First-principles data

SrTe3O8 in P42/m, No. 84, point defect N(O), 4j, frac. coords. 0.32 0.95 0
functional: r2SCAN with HSE06 band edges
remark: further charges may be stable
PL FWHM (300 K, electron capture, initial charge 0): 0.66 eV

tetragonal barium titanate, point defect Cu(Ba)
functional: r2SCAN with HSE06 band edges
remark: By its imaginary polar vibration the perfect crystal would distort at 0 K, and these numbers are for the undistorted form
PL FWHM (300 K, electron capture, initial charge +1): 0.68 eV